tetragonal Sn5Ge3O8 in P4mm (ε_biax = +1.5% in the (001) plane, all other strains zero) was studied in LDA, where its hole effective mass (harmonic mean over directions) equals 1.823 m_0.

Within PBEsol, rhombohedral Mg2Hg2SeTe3 in R3m (remark: doubtful: it relaxed to a cell whose proportions differ from the given one's by over 8%) is found to have a formation energy from the elements of -0.50 eV/atom.